Computed values

formula, symmetry, system, method, remark, result, observed
TaNb2MoGe8, Pm, "Ga substitutional on Ge (site 1 of 8), 1 out of 16", r2SCAN meta-GGA, -, density of states within about 0.4 eV of the Fermi level 0.488 states/eV per atom, -
InGaAs2, Pmc21, "neutral antisite As on the Ga sublattice, 32-atom host supercell, chemical potentials taken from the elemental phases", r²SCAN+D3(BJ), -, formation energy 2.21 eV, -
Hf2ZrCo3, P4/mmm, "Ir substituting for Co (14-fold site), 1 in 12", PBEsol+DMFT, -, largest lasting moment of a d shell in the paramagnet 0.725 μB; largest instantaneous moment of a d shell 1.565 μB, -
aluminum nitride (AlN), F-43m, "Pd substitutional on Al, 1 out of 27", HSE06 hybrid DFT, doubtful, calculated widest gap near the Fermi level 1.624 eV, "undoped AlN (zinc blende, F-43m): band gap = 5.34 eV (indirect)"
NbMo3, P4/mmm, -, DFT (PBEsol), -, density of states within about 0.4 eV of the Fermi level 0.542 states/eV per atom, -
YAu, Cmcm, "(100) facet, 11.1 Å slab", HSE06 hybrid DFT, -, work function 3.29 eV, -
Sc4FeBi, C2/c, "(001) surface, 5.2 Å film", r²SCAN+SOC, -, surface energy 1.25 J/m², -
NbRhPtCu, I-4m2, "(100) facet, 7.8 Å slab", r2SCAN meta-GGA, -, mean distance to the nearest neighbour 2.646 Å; distance between the film's outermost nuclei 5.941 Å; shortest distance between two atoms 2.605 Å, -
Ca2ScPt4Al3, P-4m2, "neutral vacant Al site (8-fold site), simulation box of 30 atoms", r2SCAN meta-GGA, -, mean outward shift of the defect site's first shell of neighbours 0.070 Å; largest shift of a host atom 0.243 Å, -
SrNiH6, R-3m, -, r2SCAN meta-GGA, -, mean electron effective mass 0.44 electron masses, -
sodium sulfite (Na2SO3), P-3, "neutral vacant O site, simulation box of 36 atoms", r2SCAN meta-GGA, -, mean outward shift of the defect site's first shell of neighbours -0.225 Å; largest shift of a host atom 0.231 Å, -
MgIn7, Fm-3m, -, MS1, doubtful, density of states within about 0.4 eV of the Fermi level 0.498 states/eV per atom, -
HfTi3P2, I4mm, "(100) surface, 7.2 Å film", DFT (PBEsol), -, work function 3.81 eV, -
Ge2SeTe, R3m, -, r2SCAN meta-GGA, -, volume 25.7 Å³ per atom, -
rhombohedral trinickel diselenide, -, "(0001) facet, 9.5 Å slab", DFT-LDA, doubtful: it includes the strain energy of another functional's geometry, surface energy 1.63 J/m², -
GdYPd6In, P3m1, -, MACE-MPA-0 (machine-learned potential), -, transverse speed of sound in a polycrystal 1.451 km/s; elastic Debye temperature 182.2 K, -